| compound | system | theory | remark | result |
|---|---|---|---|---|
| wet-etch step in which aqueous HF<sub>2</sub>⁻ breaks the Si-O bond of the SiO<sub>2</sub> cluster model SiF<sub>3</sub>-OSi(OH)<sub>3</sub> | 6 added explicit waters, c(etchant) = 1 mol/L, along the associative path | ωB97M-V/SMD//B3LYP-D4 | this method missed its lab check | Gibbs energy of the fourth transition state relative to the separated reactants (Si-O breaks, 25 °C) -25.7 kJ/mol; Gibbs energy of the product complex relative to the separated reactants (25 °C) -51.4 kJ/mol |
| wet-etch step in which aqueous HF<sub>2</sub>⁻ breaks the Si-Ge bond of the SiGe cluster model Si(OH)F<sub>2</sub>-GeH<sub>3</sub> | 3 added explicit waters, c(etchant) = 1 mol/L, along the associative path | LC-ωPBE-D3(BJ)/SMD//B3LYP-D4 | this method missed its lab check; in ωB97M-V/SMD it lies below a neighboring minimum, so is no barrier from that side | Gibbs energy of the fourth transition state relative to the separated reactants (H transfer, 25 °C) 31.6 kJ/mol; Gibbs energy of the fifth transition state relative to the separated reactants (H transfer, 25 °C) 22.2 kJ/mol |
| aqueous Si–N bond cleavage in Si(NH<sub>2</sub>)<sub>3</sub>-N(SiH<sub>3</sub>)<sub>2</sub> (Si3N4 cluster model) by H2O with the assistance of H<sub>3</sub>PO<sub>4</sub> | 3 added explicit waters, c(etchant) = 1 mol/L, along the associative path | ωB97M-V/C-PCM//B3LYP-D4 | this method missed its lab check | Gibbs energy of the fourth transition state relative to the separated reactants (Si-O forms, 25 °C) 15.6 kJ/mol; Gibbs energy of the fourth intermediate relative to the separated reactants (adduct, 25 °C) -24.4 kJ/mol; Gibbs energy of the fifth intermediate relative to the separated reactants (adduct, 25 °C) -69.6 kJ/mol; Gibbs energy of the sixth transition state relative to the separated reactants (H transfer, 25 °C) -21.5 kJ/mol; Gibbs energy of the sixth intermediate relative to the separated reactants (adduct, 25 °C) -21.4 kJ/mol; Gibbs energy of the seventh transition state relative to the separated reactants (Si-N breaks, 25 °C) 10.4 kJ/mol |
| F⁻ attack on a SiF<sub>3</sub>-Ge(SiH<sub>3</sub>)<sub>3</sub> cluster representing SiGe with Si–Ge bond rupture in aqueous medium | 3 added explicit waters, c(etchant) = 1 mol/L, along the associative path | ωB97M-V/SMD//B3LYP-D4 | this method missed its lab check; in ωB97M-V/SMD it lies below a neighboring minimum, so is no barrier from that side | Gibbs energy of the fourth transition state relative to the separated reactants (H transfer, 25 °C) -17.9 kJ/mol |
| aqueous-phase scission of the tin–oxygen bond in Sn(OH)<sub>3</sub>-OSn(OH)<sub>3</sub> (a molecular model for SnO<sub>2</sub>) by H<sub>3</sub>PO<sub>4</sub> | without additional explicit water molecules, etchant 1 mol L⁻¹, route in which the metal binds the incoming group first | LC-ωPBE-D3(BJ)/SMD//B3LYP-D4 | this method missed its lab check; in ωB97M-V/SMD it lies below a neighboring minimum, so is no barrier from that side; includes the metal's uptake of water; the metal may hold too few waters; forms with a further bridge, which can be much lower, were left out | Gibbs energy of the fourth transition state relative to the separated reactants (Sn-O breaks, 25 °C) -14.8 kJ/mol |
| the aqueous cleavage of the Si-O bond of SiF3-OGa(OH)2(H2O) (a cluster model of a silicate of Ga) by HF | 3 further explicit waters, etchant at 1 mol/L, associative path | ωB97M-V/SMD//B3LYP-D4 | this method missed its lab check; in ωB97M-V/SMD it lies below a neighboring minimum, so is no barrier from that side; includes the metal's uptake of water; the metal may hold too few waters; forms with a further bridge, which can be much lower, were left out | Gibbs energy of the fourth transition state relative to the separated reactants (H transfer, 25 °C) -32.5 kJ/mol |
| Si–N bond cleavage by H<sub>3</sub>PO<sub>4</sub> together with H<sub>3</sub>O⁺ in the silicon nitride cluster model Si(NH<sub>2</sub>)<sub>2</sub>F-NHSiH<sub>3</sub> in aqueous solution | associative route in 1 M pre-associated etchant with 3 extra explicit solvent waters | LC-ωPBE-D3(BJ)/SMD//B3LYP-D4 | this method missed its lab check | Gibbs energy of the fourth transition state relative to the separated reactants (H transfer, 25 °C) -87.8 kJ/mol; Gibbs energy of the sixth transition state relative to the separated reactants (Si-N breaks, 25 °C) -85.3 kJ/mol |
| the aqueous cleavage of the Zr-O bond of Zr(OH)F2-OZr(OH)3 (a cluster model of ZrO2) by H2O2 (keeping its O-O bond) | 3 further explicit waters, etchant at 1 mol/L, a path on which the metal first binds the new group | r2SCAN-D4/SMD//B3LYP-D4 | this method missed its lab check; includes the metal's uptake of water; the metal may hold too few waters; forms with a further bridge, which can be much lower, were left out | Gibbs energy of the fourth transition state relative to the separated reactants (Zr-O breaks, 25 °C) -69.2 kJ/mol; Gibbs energy of the product complex relative to the separated reactants (25 °C) -95.9 kJ/mol |
| aqueous-phase reaction of HF<sub>2</sub>⁻/NH<sub>4</sub>⁺ with the low-k OSG model cluster Si(CH<sub>3</sub>)(OH)<sub>2</sub>–OSi(OH)<sub>3</sub> that breaks the Si–O bond | associative route in 1 M pre-associated etchant with 3 extra explicit solvent waters | ωB97M-V/C-PCM//B3LYP-D4 | this method missed its lab check; in ωB97M-V/SMD it lies below a neighboring minimum, so is no barrier from that side | Gibbs energy of the fourth transition state relative to the separated reactants (Si-O breaks, 25 °C) 47.3 kJ/mol |